First-principles data

* NiCl₂(101̄4) surface, ligand transfer Cl* + Ga(CH3)3 → CH3* + GaCl(CH3)2, which hands CH3 to a top Ni atom (originally bonded to 5 Cl), 1.44 nm² slab cell: r²SCAN+rVV10 (remark: its electronic state is in doubt; the product has a lower form) C-Ni distance of the newly formed bond in the product 1.96 Å